Calculated properties

F4 Fe1 Li2 [P-42m]
functional: r²SCAN+U
remark: the magnetic order is undecided
largest atomic moment: 3.37 μB
magnetisation: 0.00 T
lead of parallel spins over the best other order: 0.0 meV per magnetic atom

Ca6 Mn7 Na1 Te14 [P-3]
functional: DFT-r2SCAN
remark: the magnetic order is undecided
largest atomic moment: 4.49 μB
magnetisation: 0.50 T
size of the spin polarisation at Fermi level: 100 %
lead of parallel spins over the best other order: -1 meV per magnetic atom

BiOsO4 [Cmcm]
functional: DFT-r2SCAN
largest atomic moment: 0.88 μB
magnetisation: 0.00 T
lead of parallel spins over the best other order: -154 meV per magnetic atom

Ag1 Co2 In1 Te6 [P2$_1$]
functional: r²SCAN+rVV10
largest atomic moment: 1.18 μB
magnetisation: 0.10 T
size of the spin polarisation at Fermi level: 97 %
lead of parallel spins over the best other order: 12 meV per magnetic atom

Ni2HfZrS6 [P2/m]
functional: r²SCAN+rVV10
largest atomic moment: 1.21 μB
magnetisation: 0.00 T
size of the spin polarisation at Fermi level: 36 %

Ca1 Co3 Fe8 O16 [R3m]
functional: r²SCAN+U
largest atomic moment: 4.01 μB
magnetisation: 1.16 T
lead of parallel spins over the best other order: -69 meV per magnetic atom

In1 O4 Os1 [I4$_1$md]
functional: DFT-r2SCAN
largest atomic moment: 1.16 μB
magnetisation: 0.00 T
lead of parallel spins over the best other order: -228 meV per magnetic atom

Al3 Ba2 La4 O18 Ti2 W1 [P1]
functional: DFT-HSE06
remark: the magnetic order is undecided
largest atomic moment: 0.94 μB
magnetisation: 0.00 T
lead of parallel spins over the best other order: -69 meV per magnetic atom

Na2MgMn2P2H2 [I4/mmm]
functional: DFT-r2SCAN
largest atomic moment: 3.68 μB
magnetisation: 0.00 T
lead of parallel spins over the best other order: -568 meV per magnetic atom

CaReO3 [Pnma]
functional: DFT-HSE06
largest atomic moment: 1.35 μB
magnetisation: 0.00 T
lead of parallel spins over the best other order: -302 meV per magnetic atom

In1 Mg1 O2 [P4$_2$/mmc]
functional: DFT-r2SCAN
largest atomic moment: 0.07 μB
magnetisation: 0.00 T
lead of parallel spins over the best other order: -43 meV per magnetic atom

O4 Os1 Tl1 [I4$_1$/amd]
functional: DFT-r2SCAN
largest atomic moment: 0.29 μB
magnetisation: 0.00 T
lead of parallel spins over the best other order: -3.2 meV per magnetic atom

Hf3 O4 [P-6m2]
functional: DFT-r2SCAN
remark: the magnetic order is undecided
largest atomic moment: 0.21 μB
magnetisation: 0.19 T
size of the spin polarisation at Fermi level: 5 %

ferric titanate [Cc]
functional: DFT-HSE06
largest atomic moment: 3.92 μB
magnetisation: 0.00 T
lead of parallel spins over the best other order: -191 meV per magnetic atom

Cl2 Cu3 O1 [C2/c]
functional: r²SCAN+U
remark: the magnetic order is undecided
largest atomic moment: 0.55 μB
magnetisation: 0.00 T
size of the spin polarisation at Fermi level: 0.00 %
lead of parallel spins over the best other order: -2.6 meV per magnetic atom

Co1 Ga2 Se3 [C2/m]
functional: r²SCAN+rVV10
largest atomic moment: 1.73 μB
magnetisation: 0.00 T
size of the spin polarisation at Fermi level: 0.00 %
lead of parallel spins over the best other order: -58 meV per magnetic atom

Bi2 Ni2 O5 [P2]
functional: r²SCAN+U+rVV10
largest atomic moment: 1.66 μB
magnetisation: 0.00 T
lead of parallel spins over the best other order: -87 meV per magnetic atom

Sc6 Si1 [Cmcm]
functional: DFT-r2SCAN
largest atomic moment: 0.53 μB
magnetisation: 0.00 T
size of the spin polarisation at Fermi level: 0.00 %

Mg2Ta8VBe36C28 [P4/mmm]
functional: DFT-r2SCAN
largest atomic moment: 0.89 μB
magnetisation: 0.00 T
size of the spin polarisation at Fermi level: 0.00 %
lead of parallel spins over the best other order: -8 meV per magnetic atom

AgVNO5 [P-1]
functional: r²SCAN+U+rVV10
largest atomic moment: 0.45 μB
magnetisation: 0.00 T

SrTaSO7 [P-1]
functional: DFT-r2SCAN
largest atomic moment: 0.56 μB
magnetisation: 0.00 T
lead of parallel spins over the best other order: -6 meV per magnetic atom

Ti2AuZnSb3 [P4/mbm]
functional: r²SCAN+rVV10
largest atomic moment: 1.06 μB
magnetisation: 0.00 T
size of the spin polarisation at Fermi level: 0.00 %
lead of parallel spins over the best other order: -46 meV per magnetic atom

Mg1 Mn1 Sn1 [F-43m]
functional: DFT-r2SCAN
largest atomic moment: 4.30 μB
magnetisation: 0.00 T
lead of parallel spins over the best other order: -90 meV per magnetic atom

Ge2 La1 O24 Sr7 V6 [R-3m]
functional: DFT-r2SCAN
largest atomic moment: 0.93 μB
magnetisation: 0.18 T
size of the spin polarisation at Fermi level: 100 %
lead of parallel spins over the best other order: 8.7 meV per magnetic atom